* Pd4Cu (I4/mmm, no. 139), (110) surface plane, 5.8 Å thin film: BEEF-vdW (remark: doubtful: it includes the strain energy of another functional's geometry) specific surface energy 1.46 J/m²